Calculated properties

trigonal TiV2Si2C5 [P3m1], on the lattice of TiNb2Si2C5 by DFT (r2SCAN) -> ⟨dNN⟩ 1.980 Å, average nearest-neighbor distance at the 4-coordinate V site 2.007 Å
orthorhombic Rb2InBi [Cmcm], on the lattice of Rb2AuBi by DFT (r2SCAN) -> ⟨dNN⟩ 3.286 Å, average nearest-neighbor distance at the 2-coordinate In site 3.053 Å
orthorhombic KLaSn2O6 [Imm2], on the lattice of KLaTi2O6 by hybrid DFT (HSE06) -> ⟨dNN⟩ 2.057 Å, average nearest-neighbor distance at the 6-coordinate Sn site 1.982 Å
NaBHfO4 [I-4], on the lattice of NaBTiO4 by hybrid DFT (HSE06) -> ⟨dNN⟩ 1.644 Å, average nearest-neighbor distance at the 4-coordinate Hf site 1.936 Å
tetragonal Cd4SnSe5 [I4/mmm], +2% uniaxial strain along [110], other dimensions held by DFT (r2SCAN) -> ⟨dNN⟩ 2.829 Å, minimum first-shell distance around Sn 2.875 Å, longest center-to-vertex distance in the Sn coordination polyhedron 2.943 Å
Sc2CF2 MXene, on the lattice of In2CF2 by DFT (r2SCAN) -> ⟨dNN⟩ 2.322 Å, average nearest-neighbor distance at the 7-coordinate Sc site 2.363 Å
cubic SnTiF6 [Fm-3m], on the lattice of SnHfF6 by hybrid DFT (HSE06) -> ⟨dNN⟩ 1.969 Å, average nearest-neighbor distance at the 6-coordinate Ti site 1.891 Å
monoclinic Mg2Cd2HgSeTe4 [Cm], -3% biaxial strain in the (010) plane, other dimensions held by hybrid DFT (HSE06) -> ⟨dNN⟩ 2.675 Å, minimum first-shell distance around Mg 2.520 Å, longest center-to-vertex distance in the Mg coordination polyhedron 2.742 Å
orthorhombic Mo2RhAg [Pmmm], on the lattice of Mo2RhNi by DFT (r2SCAN) -> ⟨dNN⟩ 2.597 Å, average nearest-neighbor distance at the 12-coordinate Ag site 2.707 Å
hexagonal CaMgGe [P63/mmc], on the lattice of CaZnGe by DFT (PBEsol) -> ⟨dNN⟩ 2.692 Å, average nearest-neighbor distance at the 3-coordinate Mg site 2.452 Å
tetragonal Ga2AlN3 [I-4m2], -2.25% biaxial strain in the (110) plane, other dimensions held by DFT (r2SCAN) -> ⟨dNN⟩ 1.892 Å, minimum first-shell distance around Al 1.866 Å, longest center-to-vertex distance in the Al coordination polyhedron 1.866 Å
monoclinic CdGa2Se2Te2 [C2], on the lattice of MgGa2Se2Te2 by DFT (PBEsol) -> ⟨dNN⟩ 2.519 Å, average nearest-neighbor distance at the 4-coordinate Cd site 2.728 Å
trigonal LaNi2As2 [P-3m1], on the lattice of SrNi2As2 by DFT (r2SCAN) -> ⟨dNN⟩ 2.464 Å, average nearest-neighbor distance at the 6-coordinate La site 3.077 Å
ScPt5Al2 [I4/mmm], on the lattice of YPt5Al2 by DFT (PBEsol) -> ⟨dNN⟩ 2.675 Å, average nearest-neighbor distance at the 12-coordinate Sc site 2.901 Å
tetragonal Ca2H2BrI [P4mm], on the lattice of Sr2H2BrI by DFT (r2SCAN) -> ⟨dNN⟩ 2.693 Å, average nearest-neighbor distance at the 4-coordinate Ca site 2.412 Å
RbNa2H3 [Immm], +1.5% uniaxial strain along [001], other dimensions held by hybrid DFT (HSE06) -> ⟨dNN⟩ 2.442 Å, minimum first-shell distance around Na 2.302 Å, longest center-to-vertex distance in the Na coordination polyhedron 2.388 Å
hexagonal HfSe [P63/mmc], on the lattice of TiSe by DFT (PBEsol) -> ⟨dNN⟩ 2.571 Å, average nearest-neighbor distance at the 6-coordinate Hf site 2.571 Å
MgTiPdIn [P4mm], on the lattice of MgTiCuIn by DFT (r2SCAN) -> ⟨dNN⟩ 2.765 Å, average nearest-neighbor distance at the 12-coordinate Pd site 2.822 Å
CdLaYAl [F-43m], on the lattice of MgLaYAl by DFT (r2SCAN) -> ⟨dNN⟩ 3.277 Å, average nearest-neighbor distance at the 8-coordinate Cd site 3.277 Å
rhombohedral Ag3SbSe3 [R3c], on the lattice of Ag3SbS3 by hybrid DFT (HSE06) -> ⟨dNN⟩ 2.542 Å, average nearest-neighbor distance at the 4-coordinate Se site 2.630 Å
rhombohedral SiZrCN [R3m], on the lattice of AlZrCN by DFT (r2SCAN) -> ⟨dNN⟩ 2.140 Å, average nearest-neighbor distance at the 6-coordinate Si site 2.129 Å
monoclinic ZnSc2SeS3 [Cm], on the lattice of ZnGa2SeS3 by DFT (r2SCAN) -> ⟨dNN⟩ 2.334 Å, average nearest-neighbor distance at the 4-coordinate Sc site 2.417 Å
orthorhombic Ba3CaTe4 [Cmmm], +2% biaxial strain in the (001) plane, other dimensions held by DFT (r2SCAN) -> ⟨dNN⟩ 3.441 Å, minimum first-shell distance around Ca 3.373 Å, longest center-to-vertex distance in the Ca coordination polyhedron 3.412 Å
tetragonal Mg2NbPd3 [P4/mmm], +2% biaxial strain in the (100) plane, other dimensions held by DFT (r2SCAN) -> ⟨dNN⟩ 2.790 Å, minimum first-shell distance around Mg 2.770 Å, longest center-to-vertex distance in the Mg coordination polyhedron 3.003 Å